DFT results

alpha-aluminum(III) oxide, C–Ga defect pair (C_O–Ga_Al), charge 0, spin 1, about C1 symmetry, nucleus: Al with 5 O at 1.85 to 1.99 Å and 1 C at 1.94 Å, 1.94 Å from the atom with the most spin | HSE (remark: the isotropic part lacks core polarization) | smallest-magnitude principal value of the ²⁷Al hyperfine tensor 4.44 MHz | ²⁷Al principal hyperfine constant Aii (middle in magnitude) 5.11 MHz | largest-magnitude principal value of the ²⁷Al hyperfine tensor 17.3 MHz
wurtzite AlN in P63mc, Ca on Al's site next to Li on Al's site, charge -2, spin 1/2, about Cs symmetry, nucleus: Al with 4 N at 1.83 to 1.90 Å, 1.83 Å from the atom with the most spin, mean of 2 alike | HSE (remark: the isotropic part lacks core polarization) | smallest-magnitude principal value of the ²⁷Al hyperfine tensor -28.8 MHz | ²⁷Al principal hyperfine constant Aii (middle in magnitude) -31.3 MHz | largest-magnitude principal value of the ²⁷Al hyperfine tensor -31.5 MHz
ordered Hf0.5Zr0.5O2 in Pc, Al–Al defect pair (Al_Hf–Al_Zr), polar orthorhombic phase, Hf and Zr in alternate (001) planes, charge -1, spin 1/2, about C1 symmetry, nucleus: Al with 6 O at 1.85 to 1.99 Å, part of the defect, 1.99 Å from the atom with the most spin | HSE (remark: this charge is never the stable one; the isotropic part lacks core polarization) | smallest-magnitude principal value of the ²⁷Al hyperfine tensor -20.6 MHz | ²⁷Al principal hyperfine constant Aii (middle in magnitude) -23.1 MHz | largest-magnitude principal value of the ²⁷Al hyperfine tensor -23.4 MHz
baddeleyite-type hafnium(IV) oxide, Al–Ta defect pair (Al_Hf–Ta_Hf), charge +1, spin 1/2, about C1 symmetry, nucleus: Al with 6 O at 1.84 to 2.10 Å, part of the defect, 2.08 Å from the atom with the most spin | HSE (remark: a lower, rearranged state exists; the isotropic part lacks core polarization) | smallest-magnitude principal value of the ²⁷Al hyperfine tensor -14.5 MHz | ²⁷Al principal hyperfine constant Aii (middle in magnitude) -17.1 MHz | largest-magnitude principal value of the ²⁷Al hyperfine tensor -17.2 MHz